First-principles data

amorphous Ga-Zn-O with Ga:Zn = 1:2, O atom (bonded to 3 Ga at 1.86 to 1.91 Å), defect-free, melt-quenched sample 4 by DFT-r2SCAN (remark: such values missed their lab check; a learned potential made the glass) -> ¹⁷O quadrupole coupling C_Q (eQV_zz/h) 6.01 MHz, quadrupolar asymmetry parameter η_Q 0.23
amorphous 2:3:1 indium-gallium-zinc oxide, O atom (bonded to 2 In and 2 Ga at 1.89 to 2.42 Å), defect-free, melt-quenched sample 5 by DFT-r2SCAN (remark: such values missed their lab check; a learned potential made the glass) -> ¹⁷O quadrupole coupling C_Q (eQV_zz/h) -3.65 MHz, quadrupolar asymmetry parameter η_Q 0.75
amorphous 10:1:1 indium-gallium-zinc oxide, O atom (bonded to 4 In at 2.13 to 2.24 Å), defect-free, melt-quenched sample 5 by DFT-r2SCAN (remark: such values missed their lab check; a learned potential made the glass) -> ¹⁷O quadrupole coupling C_Q (eQV_zz/h) -2.24 MHz, quadrupolar asymmetry parameter η_Q 0.75
amorphous 3:2:1 indium-gallium-zinc oxide, O atom (neighbours In at 2.09 Å (which has 6 O), In at 2.20 Å (6 O), In at 2.23 Å (6 O), In at 2.53 Å (5 O); 2.5 Å from the defect) at an O vacancy holding two H (charge 0; as two H on metals; the missing O was bonded to 2 In and 1 Ga; nearest metals Ga at 2.0 Å, In at 2.0 Å, In at 2.2 Å, Ga at 3.2 Å and Ga at 3.4 Å) by DFT-r2SCAN (remark: such values missed their lab check; a learned potential made the glass) -> ¹⁷O quadrupole coupling C_Q (eQV_zz/h) 3.55 MHz, quadrupolar asymmetry parameter η_Q 0.16
amorphous Ga2O3, O atom (bonded to 3 Ga; 3.85 Å from the defect) at interstitial H (charge +1; as a hydroxyl; nearest metals Ga at 2.5 Å, Ga at 2.5 Å, Ga at 2.7 Å, Ga at 2.9 Å and Ga at 3.1 Å) by HSE06 on r2SCAN geometries (remark: such values missed their lab check; a learned potential made the glass) -> ¹⁷O quadrupole coupling C_Q (eQV_zz/h) 6.55 MHz
amorphous 3:1:1 indium-gallium-zinc oxide, O atom (bonded to 3 In; 2.96 Å from the defect) at an O vacancy holding one H (charge +1; as H on metal; the missing O was bonded to 2 In and 2 Zn; nearest metals Zn at 1.7 Å, Zn at 1.8 Å, In at 2.5 Å, In at 2.7 Å and Zn at 3.6 Å) by LAK on r2SCAN geometries (remark: such values missed their lab check; a learned potential made the glass) -> ¹⁷O quadrupole coupling C_Q (eQV_zz/h) 4.81 MHz
amorphous Ga-Zn-O with Ga:Zn = 1:5, O atom (bonded to 1 Ga and 3 Zn; 2.94 Å from the defect) at interstitial H (charge -1; as a hydroxyl; nearest metals Zn at 2.5 Å, Zn at 2.6 Å, Zn at 2.7 Å, Zn at 2.8 Å and Zn at 2.9 Å) by HSE06 on r2SCAN geometries (remark: such values missed their lab check; a learned potential made the glass; metals trap two of the electrons, and in HSE06 such forms are almost never as stable as charge +1; includes a lasting rearrangement of the glass) -> ¹⁷O quadrupole coupling C_Q (eQV_zz/h) -3.25 MHz
amorphous Ga-Zn-O with Ga:Zn = 1:1, O atom (bonded to 3 Ga; 2.84 Å from the defect) at interstitial H (charge -1; as a hydroxyl; nearest metals Zn at 2.4 Å, Ga at 2.5 Å, Ga at 2.6 Å, Zn at 2.6 Å and Ga at 2.9 Å) by DFT-r2SCAN (remark: such values missed their lab check; a learned potential made the glass; metals trap two of the electrons) -> ¹⁷O quadrupole coupling C_Q (eQV_zz/h) 5.96 MHz, quadrupolar asymmetry parameter η_Q 0.37
amorphous In-Ga-O with In:Ga = 2:1, O atom (bonded to 3 In; 3.93 Å from the defect) at an O vacancy holding one H (charge +1; as H on metal; the missing O was bonded to 1 In and 2 Ga; nearest metals Ga at 1.9 Å, Ga at 2.5 Å, In at 2.6 Å, In at 2.9 Å and Ga at 3.6 Å) by DFT-r2SCAN (remark: such values missed their lab check; a learned potential made the glass) -> ¹⁷O quadrupole coupling C_Q (eQV_zz/h) 4.03 MHz, quadrupolar asymmetry parameter η_Q 0.58
amorphous In-Ga-O with In:Ga = 1:2, O atom (bonded to 1 In and 2 Ga at 1.82 to 2.10 Å), defect-free, melt-quenched sample 5 by HSE06 on r2SCAN geometries (remark: such values missed their lab check; a learned potential made the glass) -> ¹⁷O quadrupole coupling C_Q (eQV_zz/h) 6.34 MHz
amorphous Ga-Zn oxide (Ga:Zn = 5:1), O atom (bonded to 2 Ga and 1 Zn; 3.01 Å from the defect) at an O vacancy (charge 0; the missing O was bonded to 3 Ga; nearest metals Ga at 1.5 Å, Ga at 1.6 Å, Ga at 2.1 Å, Ga at 3.6 Å and Ga at 3.7 Å) by HSE06 on r2SCAN geometries (remark: such values missed their lab check; a learned potential made the glass) -> ¹⁷O quadrupole coupling C_Q (eQV_zz/h) 5.73 MHz
amorphous Ga-Zn oxide (Ga:Zn = 2:1), O atom (bonded to 2 Ga and 1 Zn at 1.88 to 1.90 Å), defect-free, quenched sample 5 by DFT-r2SCAN (remark: such values missed their lab check; a learned potential made the glass) -> ¹⁷O quadrupole coupling C_Q (eQV_zz/h) 5.18 MHz, quadrupolar asymmetry parameter η_Q 0.60
amorphous In-Ga-O with In:Ga = 1:1, O atom (bonded to 3 In and 1 Ga; 3.33 Å from the defect) at an O vacancy holding two H (charge +2; as one H on metal and a hydroxyl; the missing O was bonded to 3 Ga; nearest metals Ga at 1.9 Å, Ga at 2.0 Å, Ga at 2.4 Å, In at 3.3 Å and Ga at 3.3 Å) by LAK on r2SCAN geometries (remark: such values missed their lab check; a learned potential made the glass) -> ¹⁷O quadrupole coupling C_Q (eQV_zz/h) -2.41 MHz
amorphous In-Zn-O with In:Zn = 2:1, O atom (bonded to 2 In and 2 Zn; 2.95 Å from the defect) at an O vacancy holding two H (charge +2; as one H on metal and a hydroxyl; the missing O was bonded to 4 In; nearest metals In at 1.9 Å, In at 2.4 Å, In at 2.5 Å, In at 2.9 Å and Zn at 3.5 Å) by LAK on r2SCAN geometries (remark: such values missed their lab check; a learned potential made the glass; the sign means little, as η is near 1) -> ¹⁷O quadrupole coupling C_Q (eQV_zz/h) 1.43 MHz
amorphous In-Zn-O with In:Zn = 1:2, O atom (bonded to 1 In and 3 Zn at 1.95 to 2.14 Å), defect-free, melt-quenched sample 7 by HSE06 on r2SCAN geometries (remark: such values missed their lab check; a learned potential made the glass) -> ¹⁷O quadrupole coupling C_Q (eQV_zz/h) 2.54 MHz
amorphous In-Ga-O with In:Ga = 1:5, O atom (bonded to 1 In and 2 Ga; 3.27 Å from the defect) at an O vacancy with one H 3.2 Å away (charge -1; as H on metal; the missing O was bonded to 3 Ga; the metals nearest to the vacant site are Ga at 1.6 Å, In at 1.8 Å, Ga at 2.1 Å, Ga at 3.1 Å and Ga at 3.4 Å) by DFT-r2SCAN (remark: such values missed their lab check; a learned potential made the glass; metals trap two of the electrons, and in HSE06 such forms are almost never as stable as charge +1) -> ¹⁷O quadrupole coupling C_Q (eQV_zz/h) 4.92 MHz, quadrupolar asymmetry parameter η_Q 0.70
amorphous InGaZnO4, O atom (bonded to 1 In, 2 Ga and 1 Zn; 3.53 Å from the defect) at an O vacancy with one H 3.5 Å away (charge -1; as H on metal; the missing O was bonded to 3 In and 1 Ga; the metals nearest to the vacant site are In at 1.6 Å, In at 1.8 Å, In at 2.2 Å, Zn at 3.5 Å and Ga at 3.6 Å) by LAK on r2SCAN geometries (remark: such values missed their lab check; a learned potential made the glass; metals trap two of the electrons, and in HSE06 such forms are almost never as stable as charge +1) -> ¹⁷O quadrupole coupling C_Q (eQV_zz/h) -2.35 MHz
amorphous In-Zn-O with In:Zn = 5:1, O atom (bonded to 3 In; 2.69 Å from the defect) at interstitial H (charge -1; as H on metal; nearest metals Zn at 1.7 Å, In at 2.2 Å, In at 2.4 Å, Zn at 3.1 Å and In at 3.1 Å) by LAK on r2SCAN geometries (remark: such values missed their lab check; a learned potential made the glass; usually not the lowest form at this charge; includes a lasting rearrangement of the glass) -> ¹⁷O quadrupole coupling C_Q (eQV_zz/h) 4.91 MHz
amorphous 1:3:2 indium-gallium-zinc oxide, O atom (bonded to 1 In and 3 Zn; to 1 In and 2 Zn without the defect; 3.81 Å from the defect) at interstitial H (charge -1; as a hydroxyl; nearest metals Zn at 2.4 Å, Zn at 2.4 Å, Zn at 2.4 Å, Ga at 2.6 Å and In at 2.7 Å) by HSE06 on r2SCAN geometries (remark: such values missed their lab check; a learned potential made the glass; metals trap two of the electrons, and in HSE06 such forms are almost never as stable as charge +1; includes a lasting rearrangement of the glass) -> ¹⁷O quadrupole coupling C_Q (eQV_zz/h) -3.09 MHz
amorphous 1:2:1 indium-gallium-zinc oxide, O atom (bonded to 2 In and 2 Ga at 1.88 to 2.59 Å), defect-free, melt-quenched sample 8 by HSE06 on r2SCAN geometries (remark: such values missed their lab check; a learned potential made the glass; the sign means little, as η is near 1) -> ¹⁷O quadrupole coupling C_Q (eQV_zz/h) 3.50 MHz
amorphous 4:1:1 indium-gallium-zinc oxide, O atom (bonded to 2 In and 2 Ga; 2.78 Å from the defect) at an O vacancy with one H 4.0 Å away (charge -1; as H on metal; the missing O was bonded to 4 In; the metals nearest to the vacant site are In at 1.7 Å, In at 1.9 Å, In at 2.0 Å, Zn at 3.7 Å and Ga at 3.8 Å) by HSE06 on r2SCAN geometries (remark: such values missed their lab check; a learned potential made the glass; metals trap two of the electrons, and in HSE06 such forms are almost never as stable as charge +1) -> ¹⁷O quadrupole coupling C_Q (eQV_zz/h) 4.41 MHz
amorphous In-Zn oxide (In:Zn = 1:5), O atom (bonded to 4 Zn; 2.79 Å from the defect) at interstitial H (charge -1; as H on metal; nearest metals In at 1.8 Å, Zn at 2.7 Å, In at 2.8 Å, Zn at 2.9 Å and Zn at 2.9 Å) by DFT-r2SCAN (remark: such values missed their lab check; a learned potential made the glass; usually not the lowest form at this charge; includes a lasting rearrangement of the glass) -> ¹⁷O quadrupole coupling C_Q (eQV_zz/h) -2.22 MHz, quadrupolar asymmetry parameter η_Q 0.35
amorphous 5:1:6 indium-gallium-zinc oxide, O atom (bonded to 1 In, 1 Ga and 2 Zn; 3.72 Å from the defect) at an O vacancy with one H 2.7 Å away (charge -1; as H on metal; the missing O was bonded to 2 In and 2 Zn; the metals nearest to the vacant site are In at 1.7 Å, Zn at 1.9 Å, In at 2.0 Å, Zn at 2.7 Å and Ga at 3.6 Å) by DFT-r2SCAN (remark: such values missed their lab check; a learned potential made the glass; it may ionize in a larger cell; metals trap two of the electrons, and in HSE06 such forms are almost never as stable as charge +1) -> ¹⁷O quadrupole coupling C_Q (eQV_zz/h) -3.12 MHz, quadrupolar asymmetry parameter η_Q 0.21